{"formula": "HgF (mercury fluoride)", "sg": "I4/mmm", "case": "at 2 GPa", "xc": "r2SCAN+D3(BJ)", "remark": "without LO-TO splitting", "highest phonon wavenumber at q = 0 (without LO–TO splitting) [cm⁻¹]": 338}
{"formula": "PdCuAsS", "sg": "P4/nmm", "xc": "DFT-PBEsol", "remark": "without LO-TO splitting", "highest phonon wavenumber at q = 0 (without LO–TO splitting) [cm⁻¹]": 350}
{"formula": "Ti3Au", "sg": "P4/mmm", "case": "+2% biaxial strain in the (001) plane, other dimensions held", "xc": "EAM (force field)", "remark": "doubtful: it relaxed to a cell whose proportions differ from the given one's by over 8%; without LO-TO splitting", "highest phonon wavenumber at q = 0 (without LO–TO splitting) [cm⁻¹]": 237}
{"formula": "Mg3STe2", "sg": "P-3m1", "case": "+2% biaxial strain in the (10-10) plane, other dimensions held", "xc": "hybrid DFT (HSE06)", "remark": "without LO-TO splitting", "highest phonon wavenumber at q = 0 (without LO–TO splitting) [cm⁻¹]": 297}
{"formula": "Mg4LaZn3 intermetallic", "sg": "P4/mmm", "xc": "PET-MAD-S 1.6 (machine-learned potential)", "remark": "without LO-TO splitting", "highest phonon wavenumber at q = 0 (without LO–TO splitting) [cm⁻¹]": 263}
{"formula": "HfNi2Si2 (hafnium nickel silicide)", "sg": "I4/mmm", "case": "at 5 GPa", "xc": "PET-MAD-S 1.6 (machine-learned potential)", "remark": "without LO-TO splitting", "highest phonon wavenumber at q = 0 (without LO–TO splitting) [cm⁻¹]": 555}
{"formula": "BaMoAsO6", "sg": "P312", "xc": "DFT-PBEsol", "remark": "doubtful; without LO-TO splitting", "highest phonon wavenumber at q = 0 (without LO–TO splitting) [cm⁻¹]": 725}
{"formula": "Mo3Cr intermetallic", "sg": "Immm", "case": "+2% biaxial strain in the (001) plane, other dimensions held", "xc": "SevenNet-0 (machine-learned potential)", "remark": "doubtful: it relaxed to a cell whose proportions differ from the given one's by over 8%; without LO-TO splitting", "highest phonon wavenumber at q = 0 (without LO–TO splitting) [cm⁻¹]": 202}
{"formula": "BaNiF6 (barium nickel fluoride)", "sg": "R-3m", "case": "+2% uniaxial strain along [1-100], other dimensions held", "xc": "DFT-PBEsol", "remark": "without LO-TO splitting", "highest phonon wavenumber at q = 0 (without LO–TO splitting) [cm⁻¹]": 613}
{"formula": "MnZn2CoSe4 (manganese zinc cobalt selenide)", "sg": "P-42m", "case": "-0.75% uniaxial strain along [001]", "xc": "hybrid DFT (HSE06)", "remark": "without LO-TO splitting", "highest phonon wavenumber at q = 0 (without LO–TO splitting) [cm⁻¹]": 262}
{"formula": "Na2HgCl4 (sodium mercury chloride)", "sg": "Cmmm", "xc": "DFT (r2SCAN)", "remark": "without LO-TO splitting", "highest phonon wavenumber at q = 0 (without LO–TO splitting) [cm⁻¹]": 209}
{"formula": "Fe2Si (iron silicide)", "sg": "P-3m1", "case": "+0.75% shear strain between [0001] and [11-20]", "xc": "CHGNet 0.3.0 (machine-learned potential)", "remark": "without LO-TO splitting", "highest phonon wavenumber at q = 0 (without LO–TO splitting) [cm⁻¹]": 271}